Calculated properties

[r2SCAN+rVV10] tetragonal calcium lanthanum sulfide (I-42d): ρ = 4.56 g/cc, decomposition energy ΔE_d (compound minus competing phases) = 6 meV per atom, E_coh = 5.79 eV/atom; vs experimental value: CaLa2S4 (phase not stated): density 4.53 g/cm³ (cubic)
[r2SCAN+rVV10] La5Pb2As (Pbam), (120) surface: surface energy σ = 1.0 J/m²